{"formula": "Si(100)-(2×1) slab fully F-capped at the dimers, one F per dimer atom", "case": "etch step (*Si)2(*SiF)GeF + HF(g) → (*Si)(*SiF)GeF2 + *SiH (HF breaking the Ge-Si back bond; Ge in place of the reacting Si atom), in-plane supercell area: 1.18 nm2", "xc": "HSE06-D3(BJ)//r2SCAN+rVV10", "remark": "not checked against measurements", "adsorption energy of the reactant in the initial state, negative when bound [eV]": -0.46, "ΔE_rxn (separated reactants → product) [eV]": 0.27}
{"formula": "F/α-cristobalite SiO2(101) at a coverage of 4.9 nm⁻²", "case": "etch step (*O)SiF3 + CF2(g) → SiF3-CF2-*O (CF2 inserting into the Si-O back bond; once the site has reacted with 2 HF), lateral cell size: 1.63 nm²", "xc": "HSE06-D3(BJ)//r2SCAN+rVV10 with a CCSD(T) cluster correction", "remark": "not checked against measurements", "energy of adsorption before reaction (negative = favourable) [eV]": -0.43, "ΔE (separated reactants → product) [eV]": -0.63}